SiO2(101) (α-cristobalite, 4.9 single silanols/nm²), band of the O-C stretch of CH3 bonded to O (2 modes per cell) at the reacting site after the step O-H* + Si(nPr)(OMe)3 → O-Si(nPr)(OMe)2* + MeOH, 1.6 nm² cell / rev-vdW-DF2 (remark: the product may have lower forms) / ⟨d⟩ of the stretching bonds 1.440 angstrom